GaEt3 adsorbed on Ge(100)-(2×1), with one OH and one H on each dimer, and every OH on the same side of the row, coverage 0.78 per nm², reacted: split into GaC4H11O (with OH from the surface, on O) and C2H5 (on Ge), 1 Ga-C bond opened by HSE06-D3//r2SCAN+rVV10 (remark: not checked against measurements; other products may be lower) → ΔE_ads, reactive, from the gas phase (exothermic < 0) -1.96 eV
SiHCl₃ adsorbed on GaN(0001) with OH on 3/4 of the top Ga atoms and H₂O on the remaining 1/4, coverage 0.95 per nm², reacted: split into SiOH2Cl2 (with OH from the surface, unbound) and Cl (on Ga), 1 Si-Cl bond opened by HSE06-D3//r2SCAN+rVV10 (remark: not checked against measurements; the slab has an unscreened polarization field; the surface is metastable, as it has a lower form; other products may be lower) → ΔE_ads, reactive, from the gas phase (exothermic < 0) -1.60 eV
AlMe2(OiPr) adsorbed on Si(111), with one Cl on each top Si atom, coverage 0.87 per nm², reacted: split into AlC4H10OCl (with Cl from the surface, unbound) and CH3 (on Si), 1 Al-C bond opened by r2SCAN+rVV10 (remark: not checked against measurements; counts from the monomer, though the vapour can be largely dimers; other products may be lower) → ΔE_ads, reactive, from the gas phase (exothermic < 0) -1.49 eV